Calculations on orthorhombic Ba$_2$Pd$_4$GaSn (space group #25) with DFT-r2SCAN yield a calculated energy band gap of 0.00 eV.

With DFT-r2SCAN, we obtain for BaBe3O4 (space group P-62c) a calculated energy band gap of 4.80 eV.

Calculations on hexagonal Sr$_3$VN$_3$ (space group #176) with DFT-PBEsol yield a calculated energy band gap of 0.18 eV.

With DFT-r2SCAN, we obtain for hexagonal V$_3$Cr$_3$BP$_2$ (space group #189) a calculated energy band gap of 0.00 eV.

Calculations on cubic Sr$_2$Pb (space group #225) with DFT-HSE06 yield a calculated energy band gap of 0.78 eV.

Calculations on cubic ScMn$_2$Sn (space group #225) with DFT-r2SCAN yield a calculated energy band gap of 0.00 eV.

Calculations on RbSiF5 (space group Pna21) with PBE0 yield a calculated energy band gap of 10.30 eV.

Calculations on tetragonal KIF (space group #139) with DFT-HSE06 yield a calculated energy band gap of 1.99 eV.

With DFT-HSE06, we obtain for chalcopyrite ZnSiSb$_2$ a calculated energy band gap of 1.15 eV.

With DFT-r2SCAN, we obtain for hexagonal KTl$_2$ (space group #191) a calculated energy band gap of 0.00 eV.

Calculations on cubic KCaP (space group #216) with r²SCANh yield a calculated energy band gap of 2.45 eV.

With DFT-HSE06, we obtain for rhombohedral ordered Cs$_{0.5}$Rb$_{0.5}$K$_2$P (space group #166) a calculated energy band gap of 1.92 eV.

With HSEsol, we obtain for orthorhombic Cs$_2$SiP$_2$ (space group #72) a calculated energy band gap of 1.97 eV.

Calculations on cubic CsGaO$_2$ (space group #227) with DFT-HSE06 yield a calculated energy band gap of 4.84 eV.

Calculations on orthorhombic Ba$_2$YInO$_5$ (space group #46) with DFT-HSE06 yield a calculated energy band gap of 3.37 eV.

Calculations on Ti3Mo2As4 (space group Cm) with DFT-r2SCAN yield a calculated energy band gap of 0.00 eV.